crystal, case, functional, avg. d(Fe–N_ring) [Å], mean Fe–OH bond distance [Å], mean Fe–O(water) bond distance [Å], nHB donated to outer-shell waters, count of accepted hydrogen bonds from outer-sphere water
aqueous [Fe(CH2N5)(OH)(H2O)4] complex, "octahedral, quintet, ligand bound by 1 ring N; ligand, in any protonation state: 5-aminotetrazolate", B3LYP-D4/C-PCM with 12 explicit outer waters, 2.157, 2.016, 2.262, 7, 7